First-principles data

HSE06 run on BN (F-43m), C on B's site next to interstitial H, charge -1, spin 1/2, about Cs symmetry, nucleus: N with 1 C at 1.44 Å and 3 B at 1.53 to 1.61 Å, 1.44 Å from the atom with the most spin, mean of 2 alike (remark: this charge is never the stable one) finished: smallest-magnitude principal value of the ¹⁴N hyperfine tensor = 7.22 MHz, ¹⁴N principal hyperfine coupling constant (middle by magnitude) = 7.47 MHz, A(¹⁴N) principal value (largest in magnitude) = 12.7 MHz, core polarisation term of the ¹⁴N isotropic HFCC = -0.67 MHz
HSE06 run on wurtzite GaN, Ag interstitial (Ag_{i}), charge +2, spin 1/2, about Cs symmetry, nucleus: N with 3 Ga at 1.90 to 2.01 Å and 1 Ag at 2.07 Å, with the most spin finished: smallest-magnitude principal value of the ¹⁴N hyperfine tensor = -3.78 MHz, ¹⁴N principal hyperfine coupling constant (middle by magnitude) = -4.15 MHz, A(¹⁴N) principal value (largest in magnitude) = 86.6 MHz, core polarisation term of the ¹⁴N isotropic HFCC = -30.9 MHz
HSE06 run on w-AlN, Ca-Ti pair (CaAl–TiAl), charge +1, spin 1/2, about C1 symmetry, nucleus: N with 4 Al at 1.85 to 1.90 Å, 2.77 Å from the atom with the most spin finished: smallest-magnitude principal value of the ¹⁴N hyperfine tensor = 0.54 MHz, ¹⁴N principal hyperfine coupling constant (middle by magnitude) = 0.56 MHz, A(¹⁴N) principal value (largest in magnitude) = 11.6 MHz, core polarisation term of the ¹⁴N isotropic HFCC = -3.52 MHz
HSE06 run on sinoite (Si2N2O), N-O pair (NO–ON), charge +1, spin 1/2, about C1 symmetry, nucleus: N with 3 Si at 1.72 Å, 2.68 Å from the atom with the most spin finished: smallest-magnitude principal value of the ¹⁴N hyperfine tensor = 4.69 MHz, ¹⁴N principal hyperfine coupling constant (middle by magnitude) = 4.80 MHz, A(¹⁴N) principal value (largest in magnitude) = 14.6 MHz, core polarisation term of the ¹⁴N isotropic HFCC = -3.03 MHz